First-principles data

[HISS] CsIBr (Cm), Cm order with 25% unlike pairs: calculated bandgap = 3.05 eV
[PET-OMat-S (machine-learned potential)] Cu2Co3In3 (P-62m): lowest q = 0 optical phonon frequency ν_opt (minus sign if imaginary) = -42.94 cm⁻¹
[r2SCAN meta-GGA] MgCdZn2S4 (R3m), +1.5% biaxial strain in the (0001) plane: calculated bandgap = 2.16 eV
[GGA-PBEsol] Cr5Fe3 (Cmmm): compression modulus = 254 GPa
[BEEF-vdW] VAg8 (I4/mmm), no spin: average volume per atom = 18.1 Å3/atom
[PBEsol+DMFT] MnAu2Sn (Fm-3m), -0.75% uniaxial strain along [111]: maximum long-time d-shell magnetic moment in the paramagnetic phase = 3.792 Bohr magnetons, maximum instantaneous local moment of a d shell = 3.875 Bohr magnetons
[r2SCAN meta-GGA] ZnIn2SnN4 (Pm): mean In-site bond distance (CN = 4) = 2.147 Å
[r²SCAN+SOC] SrVSb2 (R-3m): calculated bandgap = 0.00 eV
[HSE06 hybrid DFT] Ga2AlN2P (P63mc), -1.5% uniaxial strain along [1-100]: calculated bandgap = 0.00 eV
[TM] Pb2Hg3SnS6 (P3m1): E_f = -0.33 eV atom⁻¹
[TM] TiSe2 (Pa-3) (remark: doubtful: it includes the strain energy of another functional's geometry): energy relative to the 1T phase = 319.7 meV/atom
[HSE06 hybrid DFT] ReNi7 (P-6m2) (remark: doubtful: it includes the strain energy of another functional's geometry): E_f = 0.23 eV atom⁻¹
[SCAN] HfMoS2Te2 (P-6m2): DOS near E_F (about ±0.2 eV) = 0.540 states/eV per atom
[GGA-PBEsol] Sc3Sb2Te (P-3m1): elastic constant C33 = 104.0 GPa, elastic constant C44 = 58.09 GPa, Poisson's ratio (Voigt–Reuss–Hill average) = 0.260, polycrystalline longitudinal sound velocity = 4.651 km/s, aggregate shear-wave velocity V_S = 2.650 km/s, Debye temperature from elastic wave velocities = 301.9 K
[GGA-PBEsol] AgGe2Te3 (C2/c): average volume per atom = 24.5 Å3/atom
[PET-MAD-S 1.6 (machine-learned potential)] ZrGe3 (Cmcm) (remark: without LO-TO splitting): maximum zone-center phonon frequency (no LO-TO splitting) = 255 cm⁻¹
[PET-OMat-S (machine-learned potential)] Mg4In3Ge (P4/mmm): lowest q = 0 optical phonon frequency ν_opt (minus sign if imaginary) = 24.48 cm⁻¹
[DFT-LDA] La2Ir3CuZn4 (P-4m2) (remark: doubtful: it includes the strain energy of another functional's geometry): E_f = -0.36 eV atom⁻¹
[GGA-PBEsol] CsGeSb (P63mc): compression modulus = 28 GPa
[GGA-PBEsol] MgMnSi (P4/nmm), +2.4% uniaxial strain along [001]: lattice parameter a = 3.766 Å, cell length c = 6.478 Å, ρ_calc = 3.880 g/cm^3, mean nearest-neighbour distance = 2.503 Å, minimum first-shell distance around Si = 2.371 Å, maximum distance from Si to its first-shell neighbors = 2.371 Å
[r2SCAN meta-GGA] CoCuAuNi2 (P4mm), +1.6% biaxial strain in the (001) plane: net spin moment = 0.58 μ_B/atom
[SevenNet-0 (machine-learned potential)] Co8Mn3FeGa4 (Pm-3m): polycrystalline longitudinal sound velocity = 5.399 km/s, aggregate shear-wave velocity V_S = 2.485 km/s, Debye temperature from elastic wave velocities = 366.2 K
[GGA-PBEsol] NaBiS2 (I41/amd) (remark: doubtful): average high-frequency dielectric constant = 15.03, directionally averaged long-wavelength refractive index = 3.876
[GGA-PBEsol] BeHgZnCdS4 (Cm): directionally averaged hole effective mass (harmonic mean) = 0.335 m0